First-principles data

InTiSe2 (space group R3m) | r2SCAN | magnitude of e²qQ/h at the Ti site: 12.0 MHz | highest Ti NQR frequency: 2.56 MHz
Sc$_{4}$Ir$_{3}$Al (space group P4/mmm, tetragonal) | r2SCAN | Sc-site V$_{zz}$: 1.42 ×10²¹ V/m² | EFG asymmetry parameter η at the Sc site: 0.99 | magnitude of e²qQ/h at the Sc site: 7.56 MHz | highest Sc NQR frequency: 1.45 MHz | Al-site V$_{zz}$: 0.03 ×10²¹ V/m²
Ag3Mn2Cl8 (space group C2/m) | r2SCAN+U+rVV10 | shortest Mn–Cl distance: 2.44 Å | shortest Ag–Cl distance: 2.56 Å
CaLa2Zn8 (space group Immm) | r2SCAN | imaginary part of the interband dielectric function at 3 eV: 9.4 | imaginary part of the interband dielectric function at 5 eV: 6.5
SrNiPd$_{2}$In$_{4}$ (space group R$\bar{3}$m, rhombohedral) | r2SCAN | incompressibility: 65 GPa
Ni$_{5}$AuGa$_{4}$ (space group P4/mmm, tetragonal) | r2SCAN | Ni 3d projected DOS at the Fermi level (states/eV per Ni atom): 0.57 | Au 5d projected DOS at the Fermi level (states/eV per Au atom): 0.11 | Ga 4s projected DOS at the Fermi level (states/eV per Ga atom): 0.046 | Ga 4p projected DOS at the Fermi level (states/eV per Ga atom): 0.25
Mg3CuAg2In3 (space group P-62m) | r2SCAN | formation energy per atom: -0.16 eV/atom
CsRb2InI4 (space group P2/m) | r2SCAN+rVV10 | electron effective mass m$_{n}$* (density of states): 0.82 m_0 | effective density of states in the conduction band at 300 K: 1.9e+19 cm⁻³ | spacing of the two lowest CBs: 0.64 eV | m$_{h}$: 4.2 m_0 | m*$_{DOS}$,h: 11 m_0 | N$_{V}$ (300 K): 8.8e+20 cm⁻³
Cs2SnTeSe2 (space group C2/m), 119Sn Mössbauer spectrum | r2SCAN+rVV10 | isomeric shift of Sn referred to CaSnO$_{3}$ or SnO$_{2}$: 1.57 mm/s | quadrupole splitting (QS) at the Sn site: 1.08 mm/s | Sn-site V$_{zz}$: -11.7 ×10²¹ V/m² | EFG asymmetry parameter η at the Sn site: 0.85
CsNaAl2Br8 (space group R-3) | r2SCAN+rVV10 | electron effective mass m$_{n}$* (density of states): 0.37 m_0 | effective density of states in the conduction band at 300 K: 5.6e+18 cm⁻³ | spacing of the two lowest CBs: 1.00 eV | m$_{h}$: 8.5 m_0 | m*$_{DOS}$,h: 17 m_0 | N$_{V}$ (300 K): 1.8e+21 cm⁻³
Rb$_{3}$ThNp$_{3}$Se$_{8}$ (space group C2/m, monoclinic) | r2SCAN+rVV10 | shortest Th–Se distance: 2.91 Å | shortest Np–Se distance: 2.93 Å | shortest Rb–Se distance: 3.48 Å
Rb3Y3PuS8 (space group R-3m) | r2SCAN+rVV10 | magnetization M: 0.27 μB per atom